DFT results

Si2SO3 (P1), ordered, space group P1, 42% unlike pairs | HSE | total energy with respect to the C2 configuration with 54% unlike-atom pairs 10.85 meV per atom